r2SCAN+SOC gives tetragonal Ti2Au [I4/mmm] a calculated energy band gap of 0.00 eV.

PBEsol predicts that BiSeO [I4/mmm] has a calculated energy band gap of 0.29 eV.

r2SCAN+D3(BJ) predicts that rhombohedral Sc2Se3 [R-3m] has a calculated energy band gap of 1.50 eV. As measured, Sc2Se3 (Fddd) has a band gap of 2.13 eV.

DD-PBE0 gives trigonal BeS [P-3m1] (-3% biaxial strain in the (0001) plane, other dimensions held) a calculated energy band gap of 5.03 eV. In the lab, unstrained BeS (F-43m) shows a band gap of 5.5 eV.

vdW-DF predicts that tetragonal SrAgSn3 [I4mm] has a calculated energy band gap of 0.00 eV.

HSE06 gives orthorhombic Al3BP3N [Pmm2] a calculated energy band gap of 1.08 eV.

mBEEF predicts that SrWS4 [I41/a] has a calculated energy band gap of 1.61 eV.

HSE06 predicts that orthorhombic V5Mo3 [Pmm2] has a calculated energy band gap of 0.00 eV.

HSE06 predicts that cubic Sr2ScRuO6 [Fm-3m] (remark: not the ground state) has a calculated energy band gap of 1.85 eV.

WC gives tetragonal WRu2Pt [P4/mmm] a calculated energy band gap of 0.00 eV.

HSE06 predicts that rhombohedral Lu3InS6 [R3] has a calculated energy band gap of 2.82 eV.

HSE06 gives hexagonal TaTi2C [P6_3/mmc] (on the lattice of TaMo2C) a calculated energy band gap of 0.00 eV.

HSE06 gives hexagonal Fe6BSi2 [P-62m] a calculated energy band gap of 0.00 eV.

r²SCAN gives Ag3ScIn2Te6 [C2] a calculated energy band gap of 0.83 eV.

B3PW91 gives C40 WSi2 a calculated energy band gap of 0.85 eV. Experiment gives WSi2 (hexagonal, P6222) a band gap of 0.4 eV (film, thermal gap from intrinsic region above 800 K, metastable phase, sheet resistivity vs temperature).

HSE06 predicts that tetragonal ReNi8 [I4/mmm] has a calculated energy band gap of 0.00 eV.

rVV10 predicts that AgSbAsF12 [P1] has a calculated energy band gap of 0.00 eV.

RS-DDH predicts that Al4P3As [R3m] (-0.5% biaxial strain in the (0001) plane) has a calculated energy band gap of 2.07 eV.

r²SCAN gives orthorhombic PbCd2S3 [Imm2] a calculated energy band gap of 2.08 eV.

revTPSS predicts that trigonal AcScTeO6 [P312] (-1% uniaxial strain along [0001]) has a calculated energy band gap of 3.12 eV.

HSE06 predicts that monoclinic Rb2HfCl2I4 [C2/m] (+1% uniaxial strain along [100]) has a calculated energy band gap of 3.37 eV.

LDA+U predicts that tetragonal DyIrSi3 [I4mm] has a calculated energy band gap of 0.00 eV.

HSE06 gives cubic GaNbO4 [F-43m] a calculated energy band gap of 6.59 eV.

r²SCAN gives rhombohedral In4GaAs2Bi3 [R3m] (on the lattice of In4GaAs2Sb3) a calculated energy band gap of 0.00 eV.

r²SCAN predicts that LuBrI2 [P21/m] (+0.75% biaxial strain in the (010) plane) has a calculated energy band gap of 2.90 eV.

r2SCAN+D3(BJ) gives orthorhombic ordered ZnTe0.2Se0.8 [Immm] a calculated energy band gap of 0.00 eV.

HSE06 predicts that ilmenite NiTiO3 [R-3] (+4.5% uniaxial strain along [1-100], other dimensions held) (remark: not the ground state) has a calculated energy band gap of 4.13 eV.

HSE06 predicts that tetragonal BeCd4S5 [I-4] has a calculated energy band gap of 2.60 eV.

DD-r2SCANH predicts that trigonal AlSbO4 [P3_121] has a calculated energy band gap of 6.89 eV.

HSEsol predicts that tetragonal MgMnSi [P4/nmm] (remark: not the ground state) has a calculated energy band gap of 0.00 eV.

LDA predicts that Mo2Al3 [Fdd2] has a calculated energy band gap of 0.00 eV.

LDA gives Ca2Sn2SbP [P4mm] a calculated energy band gap of 0.00 eV.